DFT results

The reaction C5H10F3OSi* + H* → C5H11F3OSi at a full inhibitor layer of (dimethylamino)dimethyl(3,3,3-trifluoropropyl)silane (bound by SiMe2(C2H4CF3)(NMe2) + H* → SiC5H10F3* + C2H7N; 0.7 per nm²) on methylated amorphous SiO2 with 2.8 Si-CH3/nm² and 1.4 OH/nm² (model of SiOCH) (surface cell area 1.45 nm²) was studied in rev-vdW-DF2//r2SCAN+rVV10 (remark: r2SCAN+rVV10 missed its lab check on layers' densities and losses; a higher saddle may lie on the way; from a constrained structure, not a true saddle; one patch of a glass that a learned potential made; the saddle may be that of another motion; the slab may have a lower form), where its activation barrier equals 5.66 eV.